Simulation summary

| Formula | Symmetry | Method | Remark | Result |
|---|---|---|---|---|
| Pt4Bi3Sb5 | P-1, triclinic | DFT-r2SCAN | - | density 11.43 g/cm³; energy above competing phases 12 meV/atom; cohesive energy 3.95 eV/atom; states at Fermi level 0.12 per eV per atom |
| ZnPtO3 | R-3, rhombohedral | DFT-HSE06 | - | calculated least direct gap 3.46 eV |
| TiW2Au | P4/nmm, tetragonal | DFT-r2SCAN | the magnetic order is undecided | magnetic moment 0.2 μB per atom |
| (010)-oriented Li7Ag32AuF40 surface | P1, triclinic | DFT-r2SCAN | - | surface energy 0.5 J/m² |
| Be(HCO3)2 | C2221, orthorhombic | r2SCAN+rVV10 | - | volume 10 Å³ per atom |
| (110)-oriented La3BeN3 surface | P4/mmm, tetragonal | DFT-r2SCAN | - | work function 1.8 eV |
| TaAsS2 | P-3m1, trigonal | DFT-r2SCAN | - | shear modulus 23 GPa; Young's modulus 56 GPa |
| (10-10)-oriented LaAg3AlTa3O12 surface | R-3c, rhombohedral | DFT-r2SCAN | - | surface energy 1.1 J/m² |